Relaxed structures from a DFT study of these cases:
- MoF6 adsorbed on a full inhibitor layer of ethanol (bound by EtOH → C2H5O* + ½ H2; 6.7 per nm²) on bare W(110)
- the reaction MoF6 → MoF5* + F* at a full inhibitor layer of ethanol (bound by EtOH → C2H5O* + ½ H2; 6.7 per nm²) on bare W(110)
- the reaction MoF6 → MoF6* (between the inhibitors) at a full inhibitor layer of ethanol (bound by EtOH → C2H5O* + ½ H2; 6.7 per nm²) on bare W(110)
- the reaction [C2H5O]* + MoF6 → F* + [C2H5O]MoF5 at a full inhibitor layer of ethanol (bound by EtOH → C2H5O* + ½ H2; 6.7 per nm²) on bare W(110)
- MoF6 adsorbed on a full inhibitor layer of ethanol (bound by EtOH → C2H5O* + ½ H2; 6.7 per nm²), less one molecule per cell, on bare W(110)
- the reaction [C2H5O]* + MoF6 → F* + [C2H5O]MoF5* at a full inhibitor layer of ethanol (bound by EtOH → C2H5O* + ½ H2; 6.7 per nm²), less one molecule per cell, on bare W(110)
- the reaction MoF6 → MoF5* + F* at a full inhibitor layer of ethanol (bound by EtOH → C2H5O* + ½ H2; 6.7 per nm²), less one molecule per cell, on bare W(110)

They can include metastable forms and reference structures, such as a clean host or a free molecule. Learned potentials proposed many of the starting structures, and made any amorphous part.

A slab (C20F6H50MoO10W84, net moment 2.2 μB), relaxed in r2SCAN+rVV10 with the first 42 atoms held:
171
Lattice="12.9382 0 0 -5.9863 11.47 0 0 0 27.5" pbc="T T F"
W 3.862 0.273 6
W 11.586 0.819 6
W 6.373 1.365 6
W 1.159 1.912 6
W 8.883 2.458 6
W 3.669 3.004 6
W -1.545 3.55 6
W 6.179 4.096 6
W 0.965 4.643 6
W 8.69 5.189 6
W 3.476 5.735 6
W -1.738 6.281 6
W 5.986 6.827 6
W 0.772 7.374 6
W 8.497 7.92 6
W 3.283 8.466 6
W -1.931 9.012 6
W 5.793 9.558 6
W 0.579 10.104 6
W -4.635 10.651 6
W 3.09 11.197 6
W 0 0 8.235
W 7.724 0.546 8.235
W 2.51 1.092 8.235
W 10.235 1.639 8.235
W 5.021 2.185 8.235
W -0.193 2.731 8.235
W 7.531 3.277 8.235
W 2.317 3.823 8.235
W 10.042 4.37 8.235
W 4.828 4.916 8.235
W -0.386 5.462 8.235
W 7.338 6.008 8.235
W 2.124 6.554 8.235
W -3.09 7.101 8.235
W 4.635 7.647 8.235
W -0.579 8.193 8.235
W 7.145 8.739 8.235
W 1.931 9.285 8.235
W -3.283 9.832 8.235
W 4.441 10.378 8.235
W -0.772 10.924 8.235
W 3.271 8.463 10.434
W 3.854 0.263 10.487
W 11.589 0.811 10.48
W 6.383 1.385 10.463
W 1.162 1.886 10.489
W 8.885 2.459 10.476
W 3.665 3 10.491
W -1.542 3.552 10.486
W 6.205 4.137 10.45
W 0.976 4.64 10.454
W 8.698 5.189 10.477
W 3.482 5.75 10.484
W -1.727 6.283 10.456
W 5.982 6.832 10.455
W 0.749 7.361 10.468
W 8.484 7.892 10.495
W -1.941 8.999 10.473
W 5.785 9.547 10.504
W 0.577 10.108 10.452
W -4.626 10.652 10.5
W 3.095 11.219 10.467
W -0.193 2.741 12.521
W 5.064 2.255 12.558
W 10.052 4.417 12.567
W 4.83 4.944 12.602
W 2.166 6.499 12.573
W -0.525 8.17 12.624
W 7.107 8.702 12.621
W 1.91 9.343 12.607
W -3.216 9.765 12.64
W 4.336 10.357 12.56
W -0.83 10.922 12.595
W 7.689 0.558 12.665
W 7.523 3.299 12.652
W 2.34 3.774 12.703
W -3.077 7.096 12.666
W 2.439 1.057 12.775
W 10.18 1.687 12.779
W -0.381 5.458 12.841
W 4.626 7.731 12.838
W -5.916 11.444 12.779
W 7.314 6.02 12.87
O 11.165 0.122 14.026
O 4.367 0.897 13.983
O 3.133 5.203 14.071
O 0.774 8.841 14.264
O 7.242 9.961 14.333
O 2.22 2.473 14.39
O -3.11 8.22 14.414
O 4.468 7.819 14.74
F 7.551 0.657 14.773
F 9.844 2.14 14.802
F 7.469 3.251 14.781
O -0.337 5.279 14.76
O 7.295 6.005 14.758
H 0.321 1.913 15.005
H -1.387 7.33 15.118
H -1.387 9.091 15.127
H 2.307 7.842 15.187
H -3.811 10.123 15.201
C 1.15 2.562 15.344
H 0.779 3.585 15.329
C -1.995 8.212 15.338
C 4.653 1.177 15.389
H 5.492 1.869 15.407
C 1.273 8.112 15.412
C -4.857 10.341 15.435
C 4.856 11.172 15.397
C 3.126 5.243 15.526
H 0.686 7.198 15.526
H 5.217 10.149 15.463
H 3.768 11.158 15.454
H -4.927 11.425 15.515
H -1.49 3.82 15.635
H 5.21 4.703 15.556
H 8.831 4.944 15.577
H -2.181 5.431 15.645
H -0.265 10.824 15.635
H 3.771 1.678 15.765
C -1.245 4.88 15.776
C 8.225 5.821 15.809
H 3.186 6.293 15.786
H 8.874 6.694 15.784
H 6.183 8.167 15.764
H 2.157 4.868 15.855
C 5.239 7.649 15.915
H 5.484 6.598 16.016
H 4.133 3.414 16.061
C 4.286 4.481 16.101
Mo 8.259 2.01 16.191
C -1.03 11.402 16.152
H -1.925 10.794 16.289
H 11.133 1.593 16.438
H 12.516 0.501 16.514
C 11.434 0.551 16.495
H 1.832 9.875 16.538
H 7.91 8.626 16.741
C 1.243 8.964 16.658
C 7.701 9.694 16.747
H 1.981 1.183 16.822
C 1.573 2.193 16.752
C -2.351 8.209 16.812
H 0.233 9.251 16.934
H 6.656 9.851 16.997
H 5.355 0.213 17.129
H 2.325 2.887 17.132
H 4.438 4.765 17.146
H -2.914 7.331 17.125
H -2.897 9.097 17.112
H 4.157 9.159 17.062
F 9.248 3.299 17.169
H 6.929 4.8 17.216
C -0.677 5.12 17.158
C 7.593 5.663 17.174
C 4.529 8.139 17.161
F 8.641 0.487 17.268
F 6.672 2.236 17.279
H 0.245 4.559 17.317
H -0.459 6.177 17.319
H 11.063 0.157 17.443
H 0.704 2.25 17.411
H 3.683 7.5 17.419
H -1.416 8.206 17.375
H 7.051 6.557 17.484
H 1.662 8.395 17.49
H -4.643 10.152 17.543
H -1.406 4.797 17.905
H 8.39 5.479 17.897
H 5.225 8.108 18.003

A slab (C20F6H50MoO10W84), relaxed in r2SCAN+rVV10 with the first 42 atoms held:
171
Lattice="12.9382 0 0 -5.9863 11.47 0 0 0 27.5" pbc="T T F"
W 3.862 0.273 6
W 11.586 0.819 6
W 6.373 1.365 6
W 1.159 1.912 6
W 8.883 2.458 6
W 3.669 3.004 6
W -1.545 3.55 6
W 6.179 4.096 6
W 0.965 4.643 6
W 8.69 5.189 6
W 3.476 5.735 6
W -1.738 6.281 6
W 5.986 6.827 6
W 0.772 7.374 6
W 8.497 7.92 6
W 3.283 8.466 6
W -1.931 9.012 6
W 5.793 9.558 6
W 0.579 10.104 6
W -4.635 10.651 6
W 3.09 11.197 6
W 0 0 8.235
W 7.724 0.546 8.235
W 2.51 1.092 8.235
W 10.235 1.639 8.235
W 5.021 2.185 8.235
W -0.193 2.731 8.235
W 7.531 3.277 8.235
W 2.317 3.823 8.235
W 10.042 4.37 8.235
W 4.828 4.916 8.235
W -0.386 5.462 8.235
W 7.338 6.008 8.235
W 2.124 6.554 8.235
W -3.09 7.101 8.235
W 4.635 7.647 8.235
W -0.579 8.193 8.235
W 7.145 8.739 8.235
W 1.931 9.285 8.235
W -3.283 9.832 8.235
W 4.441 10.378 8.235
W -0.772 10.924 8.235
W 5.977 6.814 10.437
W 3.266 8.442 10.445
W 3.84 0.255 10.497
W 11.593 0.817 10.45
W 6.389 1.385 10.514
W 1.162 1.905 10.461
W 8.889 2.442 10.498
W 3.664 3 10.488
W -1.544 3.564 10.479
W 6.216 4.131 10.455
W 0.979 4.653 10.46
W 8.691 5.179 10.5
W 3.482 5.736 10.488
W -1.74 6.283 10.46
W 0.744 7.347 10.467
W 8.491 7.906 10.507
W -1.945 9.016 10.461
W 5.78 9.541 10.474
W 0.569 10.114 10.47
W -4.617 10.667 10.498
W 3.093 11.229 10.468
W -0.167 2.752 12.494
W 2 9.286 12.533
W 4.38 10.317 12.529
W 5.032 2.269 12.555
W 10.017 4.403 12.601
W 4.841 4.939 12.589
W 2.111 6.499 12.647
W -0.541 8.149 12.567
W 7.082 8.664 12.554
W 0.023 0.053 12.666
W 2.436 1.139 12.747
W 10.268 1.671 12.748
W 2.317 3.82 12.703
W -3.057 7.103 12.667
W -0.829 10.825 12.661
W 7.799 0.514 12.757
W 7.507 3.27 12.832
W 4.664 7.712 12.821
W -3.228 9.776 12.757
W -0.432 5.412 12.861
W 7.321 6.033 12.869
O 4.285 0.934 13.973
O 1.18 8.061 14.025
O 3.208 5.162 14.11
O -5.122 10.011 14.057
O 5.259 11.388 14.082
F 0.457 11.164 14.243
O 2.123 2.521 14.397
O -3.003 8.366 14.427
O 7.391 6.22 14.742
O 4.46 7.755 14.737
F 8.693 0.331 14.788
F 10.667 2.26 14.792
O -0.254 5.399 14.786
F 7.138 3.639 14.909
H 0.229 1.892 14.956
Mo 8.656 2.302 14.998
H -1.154 7.655 15.002
H -1.358 9.413 15.083
C 4.566 1.418 15.331
H 5.522 1.939 15.294
C 1.031 2.559 15.323
H 0.625 3.57 15.322
C -1.85 8.458 15.287
H 4.082 10.237 15.316
H -3.717 10.779 15.322
C 1.493 7.998 15.447
H 5.796 9.947 15.396
C -4.781 10.533 15.374
C 5.051 10.732 15.362
H 0.667 0.005 15.471
H 3.765 2.12 15.503
H 9.045 5.352 15.524
H 2.551 7.767 15.469
H 5.157 4.422 15.633
C 3.12 5.156 15.566
H -1.518 4.12 15.77
H 2.151 4.731 15.818
H -2.009 5.796 15.774
C 8.319 6.114 15.796
H 3.102 6.198 15.845
H 8.844 7.065 15.836
H 0.914 7.159 15.832
H 6.177 8.048 15.792
C -1.141 5.139 15.866
C 5.224 7.533 15.902
H 1.887 10.087 15.87
H 5.477 6.481 15.961
C 1.278 9.261 16.231
H 0.245 9.584 16.233
F 7.377 1.61 16.259
F 9.312 3.535 16.319
C 4.273 4.477 16.274
C 4.612 0.382 16.418
H 8.253 8.654 16.441
H -2.262 11.219 16.44
H -0.48 11.246 16.354
H 11.959 0.845 16.529
C 11.112 0.163 16.575
H 4.044 3.473 16.608
C 7.892 9.667 16.581
H 10.211 0.758 16.713
C 1.445 2.169 16.729
H 1.921 1.189 16.766
C -2.105 8.359 16.781
H 6.848 9.636 16.873
H 7.119 4.864 17.082
C 7.706 5.78 17.138
H -2.619 7.445 17.074
H 4.143 9.004 17.094
H 2.141 2.895 17.151
H 4.543 5.054 17.161
C -0.478 5.312 17.218
C 4.517 7.984 17.17
H -2.658 9.212 17.162
H 0.391 4.661 17.326
H -1.134 8.362 17.279
H 1.563 9.048 17.266
H 4.655 0.924 17.367
H 0.563 2.148 17.372
H -0.158 6.338 17.401
H 3.673 7.341 17.428
H -4.503 10.112 17.42
H 7.091 6.591 17.532
H 5.241 11.01 17.465
H 8.519 5.596 17.844
H -1.198 5.041 17.995
H 5.22 7.942 18.007

A slab (C20F6H50MoO10W84), relaxed in r2SCAN+rVV10 with the first 42 atoms held:
171
Lattice="12.9382 0 0 -5.9863 11.47 0 0 0 27.5" pbc="T T F"
W 3.862 0.273 6
W 11.586 0.819 6
W 6.373 1.365 6
W 1.159 1.912 6
W 8.883 2.458 6
W 3.669 3.004 6
W -1.545 3.55 6
W 6.179 4.096 6
W 0.965 4.643 6
W 8.69 5.189 6
W 3.476 5.735 6
W -1.738 6.281 6
W 5.986 6.827 6
W 0.772 7.374 6
W 8.497 7.92 6
W 3.283 8.466 6
W -1.931 9.012 6
W 5.793 9.558 6
W 0.579 10.104 6
W -4.635 10.651 6
W 3.09 11.197 6
W 0 0 8.235
W 7.724 0.546 8.235
W 2.51 1.092 8.235
W 10.235 1.639 8.235
W 5.021 2.185 8.235
W -0.193 2.731 8.235
W 7.531 3.277 8.235
W 2.317 3.823 8.235
W 10.042 4.37 8.235
W 4.828 4.916 8.235
W -0.386 5.462 8.235
W 7.338 6.008 8.235
W 2.124 6.554 8.235
W -3.09 7.101 8.235
W 4.635 7.647 8.235
W -0.579 8.193 8.235
W 7.145 8.739 8.235
W 1.931 9.285 8.235
W -3.283 9.832 8.235
W 4.441 10.378 8.235
W -0.772 10.924 8.235
W 11.623 0.806 10.423
W 6.193 4.126 10.446
W 5.968 6.817 10.436
W 3.268 8.442 10.442
W 3.858 0.265 10.502
W 6.395 1.375 10.521
W 1.173 1.912 10.479
W 8.909 2.481 10.456
W 3.671 3.004 10.486
W -1.515 3.577 10.487
W 0.975 4.657 10.477
W 8.678 5.197 10.475
W 3.477 5.737 10.484
W -1.744 6.277 10.466
W 0.748 7.358 10.474
W 8.477 7.898 10.51
W -1.942 9.022 10.471
W 5.781 9.533 10.47
W 0.582 10.118 10.504
W -4.612 10.649 10.48
W 3.095 11.216 10.471
W -0.6 8.128 12.536
W 4.398 10.296 12.542
W 10.351 1.625 12.624
W 5.07 2.234 12.641
W -0.185 2.803 12.582
W 10.011 4.441 12.625
W 4.834 4.932 12.584
W 2.091 6.548 12.644
W 7.076 8.659 12.57
W 1.996 9.288 12.625
W 0.043 0.049 12.651
W 7.896 0.621 12.68
W 2.433 1.103 12.669
W 7.472 3.303 12.675
W 2.319 3.786 12.691
W -3.096 7.168 12.661
W -0.918 10.937 12.735
W 4.646 7.709 12.803
W -3.239 9.853 12.753
W -0.411 5.447 12.931
W 7.296 6.032 12.893
F 0.88 10.641 13.95
O 5.259 11.464 14.036
O 3.182 5.176 14.053
O 1.174 8.04 14.072
O -5.129 10.05 14.054
O 4.977 0.948 14.275
O 2.344 2.411 14.391
O -3.076 8.335 14.441
F 11.322 2.427 14.516
Mo 9.159 2.679 14.61
F 9.915 4.541 14.71
O 4.378 7.777 14.734
F 7.236 3.247 14.835
O -0.317 5.374 14.846
O 7.483 5.945 14.758
F 8.416 0.812 14.896
H 0.431 1.881 14.981
H -1.342 7.42 15.061
H -1.306 9.187 15.055
H 0.87 3.553 15.248
C 1.249 2.532 15.314
C -1.928 8.314 15.303
H 3.921 10.601 15.324
H -3.658 10.77 15.302
C 4.973 10.893 15.348
H 0.776 0.112 15.393
H 5.568 9.985 15.384
C -4.739 10.604 15.351
H 5.3 4.438 15.501
C 3.245 5.08 15.497
C 1.382 7.959 15.508
H 6.514 0.483 15.59
C 5.56 0.996 15.601
H 4.108 3.134 15.627
H 2.377 7.543 15.629
H 6.189 8.097 15.618
H 5.765 2.035 15.836
H 2.261 4.762 15.833
C 5.256 7.565 15.818
C 4.339 4.149 15.933
H 9.141 6.037 15.917
H 3.421 6.084 15.859
H 5.523 6.51 15.861
H 0.645 7.243 15.855
C 8.063 6.16 16.019
H 2.067 9.969 15.958
H -1.185 4.007 16.095
C -0.899 5.06 16.11
H -1.825 5.626 16.22
H 0.337 9.739 16.21
H 7.874 7.2 16.282
C 1.308 9.255 16.276
H -1.604 10.824 16.327
C 11.216 0.327 16.527
H 8.275 8.817 16.533
C 4.628 0.378 16.606
H 12.237 0.702 16.552
H 10.534 1.171 16.571
F 9.384 2.796 16.577
C -5.081 9.814 16.583
H 3.706 0.945 16.687
C 1.574 2.218 16.76
C -2.208 8.319 16.794
H 6.795 9.757 16.789
H 1.815 1.168 16.918
H 7.711 4.213 16.917
H 4.439 4.18 17.023
H 2.4 2.819 17.14
C 7.548 5.265 17.13
H -2.838 7.485 17.102
C 4.657 8.008 17.141
H 4.298 9.037 17.099
H -2.663 9.245 17.137
H 0.945 4.823 17.263
C -0.018 5.327 17.318
H 6.492 5.44 17.339
H -1.25 8.221 17.31
H 1.494 9.012 17.327
H 0.687 2.444 17.358
H 3.817 7.377 17.441
H -4.616 10.329 17.43
H 5.074 11.203 17.434
H 0.159 6.386 17.503
H 5.113 0.356 17.586
H 5.415 7.937 17.926
H 8.111 5.509 18.036
H -0.547 4.93 18.189

A slab (C20H50O10W84), relaxed in r2SCAN+rVV10 with the first 42 atoms held:
164
Lattice="12.9382 0 0 -5.9863 11.47 0 0 0 25" pbc="T T F"
W 3.862 0.273 6
W 11.586 0.819 6
W 6.373 1.365 6
W 1.159 1.912 6
W 8.883 2.458 6
W 3.669 3.004 6
W -1.545 3.55 6
W 6.179 4.096 6
W 0.965 4.643 6
W 8.69 5.189 6
W 3.476 5.735 6
W -1.738 6.281 6
W 5.986 6.827 6
W 0.772 7.374 6
W 8.497 7.92 6
W 3.283 8.466 6
W -1.931 9.012 6
W 5.793 9.558 6
W 0.579 10.104 6
W -4.635 10.651 6
W 3.09 11.197 6
W 0 0 8.235
W 7.724 0.546 8.235
W 2.51 1.092 8.235
W 10.235 1.639 8.235
W 5.021 2.185 8.235
W -0.193 2.731 8.235
W 7.531 3.277 8.235
W 2.317 3.823 8.235
W 10.042 4.37 8.235
W 4.828 4.916 8.235
W -0.386 5.462 8.235
W 7.338 6.008 8.235
W 2.124 6.554 8.235
W -3.09 7.101 8.235
W 4.635 7.647 8.235
W -0.579 8.193 8.235
W 7.145 8.739 8.235
W 1.931 9.285 8.235
W -3.283 9.832 8.235
W 4.441 10.378 8.235
W -0.772 10.924 8.235
W 8.892 2.482 10.44
W 3.858 0.274 10.492
W 11.585 0.825 10.474
W 6.372 1.365 10.467
W 1.162 1.898 10.479
W 3.677 3.003 10.498
W -1.532 3.579 10.47
W 6.208 4.124 10.458
W 0.983 4.651 10.469
W 8.706 5.211 10.475
W 3.489 5.733 10.491
W -1.738 6.292 10.463
W 5.986 6.825 10.469
W 0.752 7.351 10.479
W 8.482 7.897 10.508
W 3.263 8.442 10.466
W -1.945 9.018 10.469
W 5.783 9.542 10.505
W 0.567 10.096 10.462
W -4.64 10.649 10.486
W 3.088 11.203 10.451
W -0.204 2.762 12.534
W 7.76 0.543 12.554
W 10.23 1.673 12.648
W 5.142 2.199 12.649
W 7.579 3.265 12.58
W 10.049 4.401 12.59
W 4.856 4.917 12.608
W 2.122 6.495 12.644
W -0.543 8.169 12.583
W 7.096 8.708 12.631
W 1.949 9.343 12.608
W -3.192 9.85 12.646
W 4.33 10.35 12.575
W 2.403 1.033 12.66
W 2.346 3.768 12.696
W -3.08 7.129 12.682
W -0.802 10.938 12.689
W -0.407 5.422 12.847
W 4.651 7.715 12.845
W -5.97 11.461 12.781
W 7.336 5.988 12.882
O 1.197 7.985 14.043
O 10.981 0.226 14.063
O 3.181 5.141 14.097
O 5.112 0.884 14.323
O 2.414 2.392 14.34
O -3.172 8.454 14.393
O 7.086 10.019 14.352
O -0.233 5.278 14.785
O 7.295 5.909 14.796
O 4.429 7.753 14.764
H 0.539 1.82 14.959
H -1.253 7.961 14.964
H 6.936 0.443 15.194
H -1.694 9.665 15.161
C 1.386 2.427 15.329
C -2.067 8.64 15.282
H -4.057 10.521 15.263
C 10.612 0.044 15.444
C 6.047 1.063 15.396
H 6.382 2.104 15.404
H 1.003 3.448 15.409
H 3.579 11.194 15.439
H 8.363 3.586 15.547
H 5.338 4.531 15.506
C 3.261 5.05 15.539
C 1.343 7.933 15.479
C -5.13 10.496 15.492
H 0.543 0.061 15.639
H 4.246 3.142 15.638
H -1.797 4.208 15.564
H 9.172 5.955 15.573
H 2.339 7.541 15.661
H 10.134 2.101 15.819
C -1.208 5.111 15.789
H -1.905 5.953 15.751
H 0.601 7.217 15.836
H 6.161 8.134 15.752
H 2 9.947 15.776
H 5.236 10.698 15.826
H 2.296 4.703 15.907
C 8.155 5.694 15.879
H 3.414 6.061 15.897
C 5.224 7.61 15.922
H 0.252 9.747 15.868
C 4.409 4.169 15.956
H 5.486 6.559 16.061
C 1.203 9.285 16.119
C 10.768 1.316 16.239
H 11.798 1.674 16.242
C 8.116 4.262 16.373
H 2.417 0.977 16.538
C 5.416 0.704 16.726
C 1.877 1.916 16.666
H 7.859 6.382 16.687
C -2.367 8.388 16.748
H 7.853 8.705 16.714
H -1.042 11.191 16.692
H 7.133 3.997 16.764
C 7.554 9.75 16.781
H -2.918 7.461 16.9
H 4.656 1.433 17.003
H 4.521 4.2 17.045
H 4.172 9.164 17.016
H 2.548 2.632 17.143
H 6.511 9.804 17.09
H 8.854 4.118 17.169
C -0.594 5.009 17.173
C 4.514 8.136 17.157
H -2.935 9.205 17.188
H 1.271 9.184 17.206
H 10.462 1.136 17.274
H 1.034 1.743 17.342
H 0.086 4.16 17.251
H -1.419 8.313 17.288
H -0.04 5.914 17.433
H 3.644 7.529 17.418
H 6.182 0.691 17.506
H -4.789 10.227 17.564
H -1.386 4.877 17.916
H 5.196 8.111 18.01

A slab (C20F6H50MoO10W84, net moment 0.9 μB), relaxed in r2SCAN+rVV10 with the first 42 atoms held:
171
Lattice="12.9382 0 0 -5.9863 11.47 0 0 0 27.5" pbc="T T F"
W 3.862 0.273 6
W 11.586 0.819 6
W 6.373 1.365 6
W 1.159 1.912 6
W 8.883 2.458 6
W 3.669 3.004 6
W -1.545 3.55 6
W 6.179 4.096 6
W 0.965 4.643 6
W 8.69 5.189 6
W 3.476 5.735 6
W -1.738 6.281 6
W 5.986 6.827 6
W 0.772 7.374 6
W 8.497 7.92 6
W 3.283 8.466 6
W -1.931 9.012 6
W 5.793 9.558 6
W 0.579 10.104 6
W -4.635 10.651 6
W 3.09 11.197 6
W 0 0 8.235
W 7.724 0.546 8.235
W 2.51 1.092 8.235
W 10.235 1.639 8.235
W 5.021 2.185 8.235
W -0.193 2.731 8.235
W 7.531 3.277 8.235
W 2.317 3.823 8.235
W 10.042 4.37 8.235
W 4.828 4.916 8.235
W -0.386 5.462 8.235
W 7.338 6.008 8.235
W 2.124 6.554 8.235
W -3.09 7.101 8.235
W 4.635 7.647 8.235
W -0.579 8.193 8.235
W 7.145 8.739 8.235
W 1.931 9.285 8.235
W -3.283 9.832 8.235
W 4.441 10.378 8.235
W -0.772 10.924 8.235
W 11.621 0.806 10.424
W 6.195 4.125 10.448
W 5.968 6.816 10.437
W 3.27 8.442 10.443
W 3.857 0.265 10.502
W 6.393 1.373 10.519
W 1.172 1.911 10.481
W 8.907 2.481 10.455
W 3.67 3.004 10.485
W -1.513 3.579 10.485
W 0.975 4.656 10.479
W 8.679 5.196 10.474
W 3.478 5.736 10.485
W -1.744 6.278 10.465
W 0.749 7.357 10.474
W 8.478 7.898 10.51
W -1.942 9.021 10.472
W 5.781 9.534 10.472
W 0.582 10.117 10.503
W -4.613 10.648 10.482
W 3.093 11.215 10.469
W -0.597 8.126 12.535
W 4.398 10.304 12.543
W 10.334 1.636 12.604
W 5.073 2.234 12.641
W -0.196 2.799 12.588
W 10.009 4.439 12.623
W 4.832 4.931 12.585
W 2.09 6.546 12.646
W 7.076 8.658 12.572
W 1.995 9.289 12.624
W 0.038 0.05 12.655
W 7.895 0.621 12.681
W 2.429 1.1 12.669
W 7.469 3.293 12.678
W 2.318 3.785 12.693
W -3.095 7.161 12.662
W -0.915 10.935 12.735
W 4.646 7.712 12.807
W -3.237 9.853 12.751
W -0.41 5.445 12.932
W 7.3 6.029 12.889
F 0.881 10.642 13.953
O 5.258 11.456 14.045
O 3.181 5.175 14.054
O 1.174 8.04 14.072
O -5.129 10.047 14.056
O 4.975 0.949 14.272
O 2.347 2.408 14.391
O -3.073 8.328 14.439
F 11.348 2.416 14.523
Mo 9.185 2.653 14.66
F 9.916 4.53 14.707
O 4.382 7.774 14.736
F 7.264 3.261 14.826
O -0.32 5.37 14.846
O 7.478 5.945 14.757
F 8.428 0.79 14.925
H 0.438 1.875 14.989
H -1.303 9.181 15.049
H -1.341 7.414 15.062
H 0.871 3.548 15.249
C 1.254 2.529 15.318
C -1.925 8.309 15.301
H 3.933 10.576 15.332
H -3.648 10.753 15.3
H 0.793 0.107 15.396
H 5.582 9.967 15.381
C -4.731 10.596 15.352
C 4.983 10.873 15.352
H 5.301 4.44 15.499
C 3.245 5.079 15.498
C 1.383 7.958 15.508
H 6.517 0.49 15.585
C 5.562 1.003 15.596
H 4.11 3.135 15.628
H 2.379 7.544 15.629
H 6.191 8.089 15.627
H 5.768 2.044 15.826
H 2.262 4.76 15.835
C 5.256 7.558 15.823
C 4.34 4.15 15.934
H 9.144 6.028 15.905
H 3.419 6.084 15.86
H 5.52 6.503 15.865
H 0.648 7.239 15.854
C 8.068 6.156 16.013
H 2.064 9.969 15.961
H -1.18 4 16.097
C -0.9 5.054 16.111
H -1.829 5.615 16.22
H 0.335 9.736 16.211
H 7.887 7.198 16.278
C 1.307 9.253 16.277
H -1.596 10.832 16.332
C 11.228 0.301 16.535
H 8.282 8.811 16.536
C 4.632 0.388 16.606
H 12.246 0.684 16.555
H 10.541 1.14 16.589
F 9.425 2.794 16.618
C -5.073 9.807 16.584
H 3.708 0.952 16.681
C 1.58 2.22 16.764
C -2.205 8.32 16.792
H 6.802 9.752 16.79
H 1.819 1.17 16.927
H 7.714 4.212 16.918
H 4.442 4.183 17.023
H 2.407 2.821 17.143
C 7.555 5.266 17.128
H -2.836 7.488 17.102
C 4.655 8.001 17.145
H 4.295 9.029 17.102
H -2.657 9.248 17.131
H 0.947 4.832 17.263
C -0.02 5.328 17.319
H 6.501 5.444 17.341
H -1.246 8.22 17.307
H 1.491 9.009 17.329
H 0.693 2.449 17.361
H 3.814 7.369 17.444
H -4.608 10.323 17.431
H 5.097 11.173 17.44
H 0.148 6.389 17.503
H 5.117 0.374 17.586
H 5.411 7.93 17.931
H 8.123 5.51 18.031
H -0.545 4.927 18.19
